Within ωB97M-V/SMD//B3LYP-D4, the second transition state (TS2) in the mechanism by which HCl cleaves the Sc–O bond of Sc(OH)F(H₂O)-OSc(OH)₂(H₂O) (a cluster representing Sc₂O₃) in water (3 further explicit waters, etchant at 1 mol/L, its parts already together, a path on which the metal first binds the new group; at this point: Sc-O breaks) is found to have a Wiberg index of the scissile Sc–O bond to the leaving group of 0.06, a net atomic charge of the scandium centre from intrinsic atomic orbitals of 1.33 e and an IAO charge on the leaving O of -0.84 e.